DFT results

Randomly placed Ir atoms on Co sites in CoSi2 (Fm-3m) (2.9 per 100 lattice sites, or 9% of the Co sites) was studied in PBEsol, where its shortest Ir–Ir distance equals 3.77 Å, its minimum Ir–Co nearest-neighbor distance equals 3.74 Å, its minimum Ir–Si nearest-neighbor distance equals 2.41 Å, its shortest Co–Co distance equals 3.69 Å, its minimum Co–Si nearest-neighbor distance equals 2.27 Å and its shortest Si–Si distance equals 2.50 Å.